First-principles data

Crystal; Case; Method; Remark; Result
clean Cu(111) surface; "O atom (in C3H9GeO3; bonded to C and Ge, and to Cu of the surface; one of 2 alike) of reacted Ge(OMe)4 (split into C3H9GeO3 (on Cu) and CH3O (on Cu)), surface coverage 1.14 nm⁻²"; PBEsol ΔSCF on r²SCAN+rVV10 geometries; "not checked against measurements; other products may be lower"; core-level O 1s binding-energy shift (relative to O bonded to C and Ge in gaseous Ge(OMe)4, after adding the adsorbate-free surface's work function) -1.54 eV
amorphous In2O3; "O atom (of a hydroxyl; neighbours In at 2.14 Å (which has 5 O), In at 2.25 Å (6 O); H at 0.989 Å; 0.99 Å from the defect) at interstitial H (charge +1; as a hydroxyl; nearest metals In at 2.7 Å, In at 2.7 Å, In at 2.8 Å, In at 3.1 Å and In at 3.3 Å)"; HSE06 ΔSCF on r²SCAN geometries; "a learned potential made the glass; includes a lasting rearrangement of the glass; without the cell's charged background, about 0.2 eV higher per unit of positive charge"; oxygen 1s core-level binding energy minus its mean value in the film without defects 1.23 eV
amorphous InGaZnO4 of low density (5.53 g/cm³); "O atom (neighbours Zn at 1.98 Å (which has 3 O), Zn at 2.04 Å (4 O), In at 2.13 Å (6 O), In at 2.14 Å (5 O); 2.67 Å from the defect) at an O vacancy holding one H (charge +1; as H on metal; the missing O was bonded to 2 In, 1 Ga and 1 Zn; nearest metals Ga at 1.7 Å, Zn at 2.0 Å, In at 2.6 Å, In at 2.9 Å and Ga at 3.2 Å)"; r²SCAN ΔSCF; "not checked against measurements; a learned potential made the glass; without the cell's charged background, about 0.2 eV higher per unit of positive charge"; oxygen 1s core-level binding energy minus its mean value in the film without defects 0.23 eV
amorphous HfO2 between TiN(001) electrodes; "O atom (bonded to 1 Al at 1.84 Å and 2 Hf at 2.01 to 2.15 Å; bonded to the added Al; 4.4 Å into the amorphous HfO2 from the electrode's outer plane) at Al on N's site (2.6 Å into the amorphous HfO2 from the electrode's outer plane) in a stack"; PBEsol ΔSCF on r²SCAN geometries; "atoms' shifts narrowly missed their lab check; one small model of the interface; the stack has a lower, rebuilt form; includes a wider rearrangement of the stack; atoms move off their sites"; "O 1s core-level shift relative to the same atom in the defect-free structure 1.19 eV; O 1s chemical shift due to initial-state effects, relative to the same atom in the defect-free system 0.98 eV; screening part of the defect-induced O 1s core-level shift (same atom, with vs. without the defect) 0.21 eV"
Hf₀.₅Zr₀.₅O₂ on SiO₂ (both amorphous); "O atom (bonded to 2 Zr at 1.97 to 2.13 Å and 1 Hf at 2.11 Å; 5.7 Å into the amorphous Hf0.5Zr0.5O2 from the interface) in a stack"; HSE06 ΔSCF; "atoms' shifts narrowly missed their lab check; one small model of the interface"; ΔEB(O 1s) referenced to the average line position inside the a-Hf₀.₅Zr₀.₅O₂ layer 0.36 eV
HfO₂/SiO₂ bilayer on (001) silicon; "O atom (bonded to 1 Si at 1.64 Å and 1 As at 1.83 Å with an angle of 147°; bonded to the added As; at the Si/SiO2 interface at the channel's upper face) at a Si dangling bond (backed by two Si and one O) with As in place of the Si (charge 0; 0.5 Å into the Si from the Si/SiO2 interface at the channel's upper face) in a stack"; HSE06 ΔSCF; "atoms' shifts narrowly missed their lab check; one small model of the interface"; O 1s core-level shift relative to the same atom in the defect-free structure -0.54 eV
non-crystalline Ga-Zn oxide of metal composition Ga:Zn = 2:1; "O atom (neighbours Ga at 1.90 Å (which has 5 O), Ga at 1.91 Å (3 O), Zn at 1.95 Å (4 O); 2.38 Å from the defect) at an O vacancy holding one H (charge -1; as H on metal; the missing O was bonded to 2 Ga and 1 Zn; nearest metals Ga at 1.4 Å, Zn at 1.5 Å, Ga at 2.1 Å, Zn at 3.1 Å and Ga at 3.3 Å)"; LAK ΔSCF on r²SCAN geometries; "not checked against measurements; a learned potential made the glass; metals trap two of the electrons, and in HSE06 such forms are almost never as stable as charge +1; without the cell's charged background, about 0.2 eV higher per unit of positive charge"; oxygen 1s core-level binding energy minus its mean value in the film without defects -0.85 eV
non-crystalline Ga-Zn oxide of metal composition Ga:Zn = 5:1; O atom (neighbours Ga at 1.90 Å (which has 4 O), Ga at 1.95 Å (5 O), Ga at 2.01 Å (5 O), Zn at 2.03 Å (5 O)), pristine, quenched model 1; HSE06 ΔSCF on r²SCAN geometries; "not checked against measurements; a learned potential made the glass"; oxygen 1s core-level binding energy minus its mean value in the film without defects 0.36 eV